formula, space group, theory, remark, ZnO2–CdO2 mixing energy (Pa-3 endmembers as reference) [meV/atom]
ordered Zn0.25Cd0.75O2, "R-3, No. 148", PBEsol+U, doubtful: it includes the strain energy of another functional's geometry, 20.01